First-principles data

| formula | case | theory | remark | result |
|---|---|---|---|---|
| amorphous SiO<sub>2</sub> film surface with an areal OH density of 4.1/nm² | tetrakis(tert-butoxo)hafnium adsorbed on a full inhibitor layer of acetic acid (bound by AcOH + OH* → C2H3O2* + H2O; 3.4 per nm²), less one molecule per cell,, A = 1.45 nm², P = 10 Pa | transition-state theory on HSE06-D3(BJ)//r2SCAN+rVV10 | not checked against measurements; one patch of a glass that a learned potential made; the slab has a lower form; with estimated vibrations | log10(θ) at adsorption-desorption equilibrium for the intact molecule, 250 °C, reactions ignored -9.0 |
| amorphous Al2O3 with 7.2 OH per nm² | MoF6 adsorbed on a full inhibitor layer of butylphosphonic acid (bound by BuPO3H2 + OH* → PC4H10O3* + H2O; 5.4 per nm²), 1.11 nm² cell, gas at 10 Pa | transition-state theory on rev-vdW-DF2//r2SCAN+rVV10 | not checked against measurements; one patch of a glass that a learned potential made; the reference layer relaxed to a lower form; the slab has a lower form; with estimated vibrations | log10(θ) at adsorption-desorption equilibrium for the intact molecule, 400 °C, reactions ignored -10.0 |
| bare W(110) | (cyclopentadienyl)tris(dimethylamido)hafnium adsorbed on a full inhibitor layer of butanethiol (bound by BuSH → C4H9* + S* + ½ H2; 2.7 per nm²), 1.48 nm² cell, gas at 10 Pa | transition-state theory on optB88-vdW//r2SCAN+rVV10 | not checked against measurements; with estimated vibrations | log10(θ) at adsorption-desorption equilibrium for the intact molecule, 250 °C, reactions ignored -5.2 |
| Ru(0001) (clean surface) | trimethylaluminium adsorbed on a full inhibitor layer of aniline (bound by aniline → C6H6N* + ½ H2; 1.9 per nm²), A = 1.57 nm², P = 10 Pa | transition-state theory on optB88-vdW//r2SCAN+rVV10 | not checked against measurements; with estimated vibrations | log10(θ) at adsorption-desorption equilibrium for the intact molecule, 250 °C, reactions ignored -0.2 |
| hydroxylated m-ZrO<sub>2</sub>(-111), bridging OH coverage 4.5 nm⁻² | tetrakis(dimethylamido)zirconium adsorbed on a full inhibitor layer of bis(dimethylamino)dimethylsilane (bound by SiMe2(NMe2)2 + H* → SiC4H12N* + C2H7N; 2.3 per nm²), less one molecule per cell,, A = 1.33 nm², P = 10 Pa | transition-state theory on HSE06-D3(BJ)//r2SCAN+rVV10 | not checked against measurements; with estimated vibrations | log10(θ) at adsorption-desorption equilibrium for the intact molecule, 250 °C, reactions ignored -1.0 |
| Cu(111) (clean surface) | tricarbonyl(trimethylenemethane)ruthenium adsorbed on a full inhibitor layer of aniline (bound by aniline → C6H6N* + ½ H2; 5.4 per nm²), A = 1.48 nm², P = 10 Pa | transition-state theory on rev-vdW-DF2//r2SCAN+rVV10 | not checked against measurements; with estimated vibrations | log10(θ) at adsorption-desorption equilibrium for the intact molecule, 250 °C, reactions ignored -11.5 |
| bare TiN(100) | bis(ethylcyclopentadienyl)ruthenium adsorbed on a full inhibitor layer of aniline (bound by aniline → C6H6N* + ½ H2; 4.5 per nm²), less one molecule per cell,, 1.78 nm² cell, gas at 10 Pa | transition-state theory on rev-vdW-DF2//r2SCAN+rVV10 | not checked against measurements; its electronic state is in doubt; with estimated vibrations | log10(θ) at adsorption-desorption equilibrium for the intact molecule, 250 °C, reactions ignored -8.0 |
| Mo(110) (clean surface) | (cyclopentadienyl)tris(dimethylamido)hafnium adsorbed, A = 1.12 nm², P = 10 Pa | transition-state theory on r2SCAN+rVV10 | - | log10(θ) at adsorption-desorption equilibrium for the intact molecule, 250 °C, reactions ignored 0.0 |
| a-Si<sub>3</sub>N<sub>4</sub> with an areal density of 4.3 per nm² for NH<sub>2</sub> and 4.3 per nm² for NH | TiCl4 adsorbed on a full inhibitor layer of acetylacetone (enol) (bound by Hacac + NH2* → C5H7O2* + NH3; 3.4 per nm²), A = 1.16 nm², P = 10 Pa | transition-state theory on optB88-vdW//r2SCAN+rVV10 | not checked against measurements; one patch of a glass that a learned potential made; the slab has a lower form; with estimated vibrations | log10(θ) at adsorption-desorption equilibrium for the intact molecule, 250 °C, reactions ignored -3.4 |
| bare Co(0001) | tricarbonyl(trimethylenemethane)ruthenium adsorbed on a full inhibitor layer of bis(dimethylamino)dimethylsilane (bound by SiMe2(NMe2)2 → SiC6H17N2* + ½ H2; 0.7 per nm²), 1.47 nm² cell, gas at 10 Pa | transition-state theory on optB88-vdW//r2SCAN+rVV10 | not checked against measurements; with estimated vibrations | log10(θ) at adsorption-desorption equilibrium for the intact molecule, 250 °C, reactions ignored 0.0 |
| amorphous MoO3 with 4.1 OH per nm² (a model of molybdenum's native oxide) | pyridine adsorbed, 1.46 nm² cell, gas at 10 Pa | transition-state theory on optB88-vdW//r2SCAN+rVV10 | not checked against measurements; one patch of a glass that a learned potential made | log10(θ) at adsorption-desorption equilibrium for the intact molecule, 250 °C, reactions ignored -4.8 |
| amorphous HfO<sub>2</sub> film surface with an areal OH density of 6.7/nm² | (cyclopentadienyl)tris(dimethylamido)hafnium adsorbed on a full inhibitor layer of trimethoxy(propyl)silane (bound by Si(nPr)(OMe)3 + H* → SiC5H13O2* + CH4O; 2.5 per nm²), less one molecule per cell,, A = 1.19 nm², P = 10 Pa | transition-state theory on optB88-vdW//r2SCAN+rVV10 | not checked against measurements; one patch of a glass that a learned potential made; with estimated vibrations | log10(θ) at adsorption-desorption equilibrium for the intact molecule, 250 °C, reactions ignored -3.3 |